According to r²SCAN+rVV10, the etch step *WOF2 + *F → WOF3(g) (the W is an adatom, and takes F from the terrace) on F-covered W(110) (0.9 F atoms per nm² on the terrace) (in-plane supercell area: 1.13 nm2) (remark: not checked against measurements; the open-shell product is less sure; the saddle may be that of another motion) has an overall barrier (largest rise from any state to a later one, desorption included) of 4.90 eV.
According to HSE06+D3(BJ), a V_O–NH complex near the a-HfO2/monolayer WSe2 interface (2.0 Å from interface 1 on the amorphous HfO2 side) (remark: one site in one model; the defect moves or rebonds away from this site; includes a wider rearrangement of the stack; a lower structure may be missing; not checked against measurements) has a binding energy (positive if bound) relative to a free NH radical (Fermi level at the VBM of monolayer WSe2) of 3.83 eV, a binding energy (positive if bound) relative to a free NH radical (Fermi level at mid-gap of monolayer WSe2) of 5.58 eV and a binding energy (positive if bound) relative to a free NH radical (Fermi level at the CBM of monolayer WSe2) of 7.33 eV.
According to optB86b-vdW on r²SCAN geometries, Mn in solid solution in Re [P63/mmc] (remark: the same calculation in r2SCAN missed its lab check on differences between solutes) has an equilibrium activation energy of diffusion by vacancies, from its most stable site of 4.84 eV.
According to HSE06, the Li_i–Mg_Si center in α-quartz SiO2 [P3221] (charge +1, spin 1, about C2 symmetry, nucleus: Si with 4 O at 1.59 to 1.68 Å, 1.68 Å from the atom with the most spin, mean of 2 alike) (remark: the ground state is unsure; the isotropic part lacks core polarization) has an isotropic ²⁹Si hyperfine coupling a of 16.7 MHz and an axial ²⁹Si hyperfine coupling b (A∥ = a + 2b) of -0.46 MHz.
At the r²SCAN level, substitutional La on the Hf site in amorphous Hf41Si11N48 (mean of the per-site values) (remark: not checked against measurements; a learned potential made the glass; sites were chosen for an easy hop of the host's atom) shows a binding energy to a neighbouring Hf vacancy (positive if they attract) of 0.57 eV.
According to r²SCAN, an O atom (bonded to 3 In; 2.77 Å from the defect) at an O vacancy holding two H (charge 0; as two H on metals; the missing O was bonded to 3 In and 1 Zn; nearest metals In at 2.0 Å, In at 2.1 Å, In at 2.4 Å, Zn at 2.7 Å and In at 3.3 Å) in amorphous In-Zn oxide (In:Zn = 2:1) (remark: not checked against measurements; a learned potential made the glass; with the core hole its sign may differ) has an initial-state O 1s binding-energy shift (relative to its element's mean in the defect-free film) of -0.17 eV and an initial-state O 1s binding-energy shift (relative to the same atom without the defect) of -0.07 eV.
According to HSE06, Ta_Ga in β-Ga2O3 (on Ga bonded to 6 O at 2.00 Å on average, magnetization 0 μB per cell at charge +2 and 1 μB per cell at charge +1) (remark: the host also self-traps holes; from an extrapolated curve; such barriers missed their lab check, and real ones can be far lower) has a Marcus capture barrier (hole capture at charge +1) of 1.90 eV.
At the HISS level, a Si dangling bond (backed by two Si and one Ge, a model of the Pb1 centre) near the interface of SiO2/Si0.5Ge0.5(001) strained to Si (1.0 Å into the Si0.5Ge0.5 from interface 1, total charge 0, reaction: Si• + H2O → Si-OH + H) (remark: one path at one site in one model; the bonds that change differ from those named; the released atom ends up bonded, not free; an end point may not be fully relaxed; not checked against measurements) shows an energy of the initial state relative to the neutral dangling bond alone and H2O in the gas of -0.16 eV and an energy of the transition state relative to the neutral dangling bond alone and H2O in the gas of 1.75 eV.
At the rev-vdW-DF2 level, Mg_2/H:Si(100)-(2×1), each dimer atom singly H-capped (most stable structure located, not reacted with the substrate) (remark: the same calculation in r2SCAN+rVV10 missed its lab check; the intact adatom is only metastable) shows a binding energy per atom against isolated adatoms (positive if bound) of 0.10 eV and an energy to detach one atom as an isolated adatom of 0.21 eV.
According to r²SCAN, an O atom (bonded to 3 In and 1 Zn; 2.84 Å from the defect) at an O vacancy holding one H (charge -1; as H on metal; the missing O was bonded to 2 In and 2 Zn; nearest metals In at 2.2 Å, In at 2.3 Å, Zn at 2.4 Å, Ga at 2.9 Å and Zn at 3.0 Å) in amorphous In-Ga-Zn oxide (In:Ga:Zn = 2:1:3) (remark: such values missed their lab check; a learned potential made the glass; it may ionize in a larger cell; metals trap two of the electrons, and in HSE06 such forms are almost never as stable as charge +1) has a quadrupole coupling C_Q of ¹⁷O of -2.07 MHz and a field-gradient asymmetry η of 0.81.
According to GGA-PBEsol, Si/Ti co-substituted HfO2 (monoclinic, P21/c) with cation fractions of 6.25% and 6.25%, respectively (zero pressure, one Hf28Si2Ti2O64 SQS) (remark: not checked against measurements; the polar phase is strongly distorted; a more distorted form of the stress-free monoclinic phase is lower) has an energy relative to the polar Pca21 phase of -47.5 meV per formula unit.
According to HSE06, F-decorated O vacancy near the interface of amorphous HfO2 on amorphous InGaZnO4 (5.7 Å from interface 1 on the amorphous HfO2 side) (remark: one site in one model; a lower structure may be missing; not checked against measurements) has a binding energy (positive if bound) relative to interstitial F 5.5 Å into the amorphous HfO2 (Fermi level at the VBM of amorphous InGaZnO4) of 1.18 eV and a binding energy (positive if bound) relative to interstitial F 5.5 Å into the amorphous HfO2 (Fermi level at mid-gap of amorphous InGaZnO4) of 1.18 eV.
According to HSE06, a near-interface H_i at the GaN(0001)/Al2SiO5 interface (2.5 Å into the amorphous Al2SiO5 from interface 1, the Ga face, (0001), of GaN against Al2SiO5, bonded to 1 O at charge +1, bonded to 1 Al + 1 Si at charge -1, Fermi level at the VBM of GaN, against H2 molecules) (remark: one site in one model; not checked against measurements) has a formation energy (charge +1) of -2.65 eV and a formation energy (charge 0) of 2.64 eV.
At the level of a mean-field microkinetic model on RPBE//rev-vdW-DF2 (worse than guessing on published processes), thermal ALD of CuAl on Al/Cu-terminated η2-CuAl(001) (axes b < c < a) from Cu(P(CH3)3)Cp, then Al(CH3)2Cl, then H2 (doses: 10 Pa for 2 s then 100 Pa for 10 s then 100 Pa for 10 s, with 5 s purges) (remark: this model missed its lab check; the precursor already loosens a ligand as it lands; the model has no sink for the precursor's carbon, so any that stays limits growth; saturation is unsure, as dense layers rebuild the surface; no growth of CuAl, with solid C favoured; that may be false, as this functional puts deposition too far uphill) shows a net Al growth per cycle (200 °C) of 0.022 atoms/nm² and a net Cu growth per cycle (200 °C) of 0.12 atoms/nm².
According to r²SCAN+rVV10, antipolar orthorhombic (Pbca) ZrO2 doped with 12.5 cat.% Gd, charge-compensated by oxygen vacancies on 3.12% of the O sites (film constrained in plane to the (001) net of the polar phase, biaxially strained by +2%, own lowest-energy orientation, alloy modeled by one Zr28Gd4O62 SQS) has an effective coordination number of Gd of 6.7, a mean bond length of Gd of 2.334 Å, an effective coordination number of Zr of 6.5, a mean bond length of Zr of 2.153 Å, an effective coordination number of O of 3.3 and a mean bond length of O of 2.165 Å.
At the r²SCAN-D4//ωB97X-D3(BJ) level, the gas-phase oxidative addition Rh(MeCp) + CH3CH2I → Rh(C2H5)(MeCp)I (remark: the same calculation in ωB97M-V missed its lab check on transition metals' reaction enthalpies) shows a reaction enthalpy at 298 K of -301.7 kJ/mol.
According to transition-state theory on r²SCAN+rVV10, a single P adatom on Mo(211) (remark: this method missed its lab check on barriers; the slab's magnetism may be an artefact) has a rate per path of hopping in the easiest direction (25 °C) of 120 s⁻¹, a rate per path of hopping in the easiest direction (100 °C) of 16000 s⁻¹, a rate per path of hopping in the easiest direction (250 °C) of 4.3e+06 s⁻¹ and a rate per path of hopping in the easiest direction (400 °C) of 9.4e+07 s⁻¹.
At the RPBE on r²SCAN+rVV10 geometries level, a short-circuited Pt(111)/Hf0.5Zr0.5O2(111)/Pt(111) capacitor with the film in the ferroelectric Pca2_1 phase (6 cation planes thick, ordered alloy, fcc Pt strained to fit the film, abrupt single-domain model, polarization counted from cubic fluorite, with Nb in place of all the outermost cations and 1/2 O added for each outermost cation at its top interface, polarized toward the top interface) (remark: not checked against measurements; an electrode reconstructed; rough, as the potential in the film isn't linear; the film became distorted at an interface; an electrode reconstructed in the reference capacitor) shows a shift of the top interface's electron barrier from the stoichiometric interface's of -0.41 eV.
According to r²SCAN on r²SCAN+rVV10 geometries, a free-standing (100) film of 6 cation layers cut from polar orthorhombic (Pca21) ZrO2 (polar axis c, 1×2 cell, bare, doped with 1 Ca for Zr and 1 O vacancy per 51 Å² cell, dopants in the second cation layer) (remark: not checked against measurements) has a solution energy (taking up rock-salt CaO and giving off monoclinic ZrO2) of 0.743 eV per Ca and a change on doping in the vacuum-level step (face near the dopants minus far face) of 0.53 eV.
According to optB88-vdW//rev-vdW-DF2, the SiHI adsorbate on the Si termination of HfSi(210) (axis convention b < c < a) (remark: the same calculation in rev-vdW-DF2 missed its lab check) has a formation energy (against SiH4(g), HI(g) and H2(g)) of -1.97 eV.
According to r²SCAN+rVV10, HfO2 in the tetragonal P42/nmc phase with 3.12% calcium and 6.25% tantalum substitution on the cation sublattice (zero pressure, one Hf29Ta2CaO64 SQS) (remark: this method missed its lab check; the tetragonal cell is distorted, and is tetragonal only on average) has an energy relative to the polar Pca21 phase of 55.2 meV per formula unit.
According to r²SCAN, an O atom (bonded to 2 In and 2 Zn; to 3 In and 1 Zn without the defect; 3.83 Å from the defect) at an O vacancy holding one H (charge -1; as H on metal; the missing O was bonded to 2 In and 1 Zn; nearest metals Zn at 1.9 Å, In at 2.1 Å, In at 2.2 Å, Zn at 2.6 Å and Zn at 2.9 Å) in a-InZnO (In:Zn = 1:3) (remark: such values missed their lab check; a learned potential made the glass; it may ionize in a larger cell; metals trap two of the electrons, and in HSE06 such forms are almost never as stable as charge +1) has a quadrupole coupling C_Q of ¹⁷O of 0.94 MHz and a field-gradient asymmetry η of 0.69.
According to HSE06 on r²SCAN geometries, a Ga atom (bonded to 6 O at 1.88 to 2.29 Å) in amorphous Ga-Zn oxide (Ga:Zn = 5:1) (defect-free, quenched sample 7) (remark: such values missed their lab check; a learned potential made the glass) has a quadrupole coupling C_Q of ⁷¹Ga of 28.7 MHz.
According to r²SCAN, an O atom (neighbours In at 2.04 Å (which has 5 O), In at 2.07 Å (5 O), In at 2.28 Å (7 O); 3.88 Å from the defect) at an O vacancy with one H 2.9 Å away (charge -1; as H on metal; the missing O was bonded to 1 In, 1 Ga and 2 Zn; the metals nearest to the vacant site are Ga at 1.7 Å, In at 1.9 Å, Zn at 2.2 Å, Zn at 2.3 Å and In at 3.6 Å) in amorphous InGaZnO_x (In/Ga/Zn molar ratio 3/2/1) (remark: such values missed their lab check; a learned potential made the glass; it may ionize in a larger cell; metals trap two of the electrons, and in HSE06 such forms are almost never as stable as charge +1) has a quadrupole coupling C_Q of ¹⁷O of 5.78 MHz and a field-gradient asymmetry η of 0.42.
According to r²SCAN+rVV10, the band of the symmetric N-H stretch of hydrogen-bonded NH2 bonded to Si (4 modes per cell) at the reacting site before the step N-H* + Hf(NMe2)4 → N-Hf(NMe2)3* + HNMe2 on (10-10) surface of β-Si3N4 bearing 4.5 NH2 and 4.5 NH per square nanometer (slab model with a cell area of 1.3 nm²) (remark: such values missed their lab check in r2SCAN+rVV10; rough for a hydrogen-bonded group) has an anharmonic wavenumber (Morse estimate) of 3256 cm-1.
At the r²SCAN level, an O atom (bonded to 3 In and 1 Ga; 3.56 Å from the defect) at an O vacancy with one H 2.4 Å away (charge -1; as H on metal; the missing O was bonded to 1 In and 2 Ga; the metals nearest to the vacant site are Ga at 1.3 Å, In at 1.9 Å, Ga at 2.2 Å, Ga at 3.6 Å and In at 3.6 Å) in amorphous In-Ga oxide (In:Ga = 1:1) (remark: such values missed their lab check; a learned potential made the glass; metals trap two of the electrons, and in HSE06 such forms are almost never as stable as charge +1) shows a quadrupole coupling C_Q of ¹⁷O of 1.93 MHz and a field-gradient asymmetry η of 0.51.
According to r²SCAN+rVV10, a C atom (bonded to 2 H, N and C; one of 4 alike) of intact adsorbed SiH2(NEt2)2 on bare Ru(0001) (coverage 0.63 per nm²) (remark: at best metastable, as a reacted form is lower) has a shortest bond length C-H of 1.09 Å, a longest bond length C-H of 1.14 Å, a bond length C-N of 1.44 Å, a bond length C-C of 1.52 Å and a height above the adsorbate-free surface's top heavy atom of 3.1 Å.
At the ωB97M-V//ωB97X-D3(BJ) level, the gas-phase dissociation RhCp(CO)(thf)⁺ → Rh(CO)(thf) + Cp⁺ (thf: tetrahydrofuran) (remark: not checked against measurements) shows a dissociation energy at 0 K of 5.23 eV.
According to HSE06 on r²SCAN geometries, an interstitial Ta solute atom in hydrogenated amorphous silicon carbonitride SiCN:H (39% H) (energetically preferred site of each cell, arithmetic mean over cells) (remark: not checked against measurements; the glass is a bond-switching model; an electronic state is unsure) has a transition level above valence band (+3/+2) of 0.52 eV.
According to r²SCAN+rVV10 on r²SCAN geometries, the recoil ejection of SO3 from the surface of monolayer of MoS2, then modified (S replaced by 2 O: 5.7 per nm²) (kick along the outward normal to the group SO3 as a whole with ligands that it shared with its neighbours, which has 1 S-O and 1 O-Mo bonds to the surface and whose S lies 0.71 Å below the highest atom, 1.40 nm² cell at 0 K) (remark: not checked against measurements) has a frozen-atom removal energy (to take neutral SO3 far away with every atom frozen) of 3.60 eV.
At the harmonic transition-state theory on r²SCAN+rVV10//rev-vdW-DF2 level, the reaction AlI3* → AlI2* + I* on Al/Sc-terminated Al3Sc(111) precovered with 4.3 N(CH3)2 per nm² (1.16 nm² cell) (remark: the same calculation in rev-vdW-DF2 missed its lab check on clean surfaces' barriers; the layer rearranges into a higher form than its reference, and a lower one may exist; any barrier to entering the layer is left out; may be too fast, as any rise to the separated fragments isn't counted) shows a log10 of the reaction probability per collision from the gas (300 °C, if the layer doesn't block it) of -5.2.
According to r²SCAN, a Ga atom (with a share of the trapped electrons; neighbours O at 1.89, 1.90 and 2.00 Å; nearest metal Ga at 2.65 Å; 1.51 Å from the defect) at an O vacancy (charge 0; the missing O was bonded to 2 Ga and 2 Zn; nearest metals Ga at 1.5 Å, Ga at 1.6 Å, Zn at 2.5 Å, Zn at 2.8 Å and Zn at 3.3 Å) in amorphous InGaZnO_x (In/Ga/Zn molar ratio 1/1/4) (remark: not checked against measurements; a learned potential made the glass; includes a lasting rearrangement of the glass; with the core hole its sign may differ) has an initial-state Ga 1s binding-energy shift (relative to its element's mean in the defect-free film) of 0.11 eV and an initial-state Ga 1s binding-energy shift (relative to the same atom without the defect) of -0.08 eV.